Computed values

GGA-PBEsol gives a CoRuHfSc(110) slab (P4mm) (4.5 Å thick film) a net moment of 0.0 μB per atom.
vdW-DF2 gives a NiIrSr2O6(100) slab (I4/m) (10.9 Å thick film) a net moment of 0.3 μB per atom.
N12-SX gives a NiBa2B2O6(100) slab (C2/m) (12.3 Å thick film) a net moment of 0.2 μB per atom.
DFT-LDA predicts that Al5Cr4 (I4/mmm) has a net moment of 0.2 μB per atom.
r²SCAN predicts that Al5Fe6Mn (Cmmm) (remark: doubtful: it relaxed to a cell whose proportions differ from the given one's by over 8%) has a net moment of 1.3 μB per atom.
GGA-PBEsol predicts that HfCuMgO4 (Imma) has a net moment of 0.1 μB per atom.
TASK gives the (10-10) surface of La3MnGa3Ge2 (P-62m) (18.7 Å film) (remark: not the ground state) a net moment of 0.4 μB per atom.
rev-vdW-DF2 gives a 2D form of NiPSe3 (R-3) (N = 2 layers) (remark: not the ground state) a net moment of 0.2 μB per atom.
DFT-LDA gives MnCoPt2Ni2 (P2/m) a net moment of 1.1 μB per atom.
PBE0 gives ZnCoTe2O6 (P21/c) a net moment of 0.3 μB per atom.
rVV10 predicts that a thin film exposing the (001) face of MoTa4 (approximately 8 Å thick, {100} in cubic notation, with zirconium replacing the outermost tantalum) has a net moment of 0.1 μB per atom.
GGA-PBEsol predicts that MnB (I4_1/amd) has a net moment of 0.7 μB per atom. In the lab, MnB (Pnma) shows a saturation moment per atom of 0.96 μB.